Calculated properties

Compound & Space group & Method & Result \\
\hline
trigonal AlZnB & P-3m1 & r2SCAN & Drude plasma energy ħΩ_p 7.45 eV; Fermi-surface rms average of v$_{F}$ 11.5 ×10⁵ m/s; product of resistivity and mean free path 11.0 ×10⁻¹⁶ Ω m²; min. plasma freq. 5.02 eV; max. plasma freq. 8.41 eV; product of resistivity and electron mean free path along the most favourable axis 9.19 ×10⁻¹⁶ Ω m² \\
Ca2Pt4Ga3Sb & P-4m2 & r2SCAN & bare Drude plasma energy 4.33 eV; smallest eigenvalue of the unscreened plasma frequency tensor 2.92 eV; lowest-energy plasmon 12.93 eV; −Re(ε)/Im(ε) at a wavelength of 633 nm 0.77; solar-weighted absorptance of an optically thick sample 35 %; visible light transmission (VLT) through a 10 nm film 31 % \\
monoclinic LaSrN$_{4}$ & C2 & r2SCAN & volume-normalized absorption cross section of a small nanosphere in water (400–700 nm) 45 μm²/μm³; volume-normalized absorption cross section of a small nanosphere in water (700–1350 nm) 9.8 μm²/μm³ \\
intermetallic Y2MnGa10 & I4/mmm, #139 & r2SCAN & number of electrons in occupied 4d states per Y atom 2.0; occupied Y 4d band center relative to the Fermi level -2.89 eV; number of electrons in occupied 3d states per Mn atom 5.8; occupied Mn 3d band center relative to the Fermi level -2.66 eV; number of electrons in occupied 4s states per Ga atom 1.0; occupied Ga 4s band center relative to the Fermi level -7.05 eV \\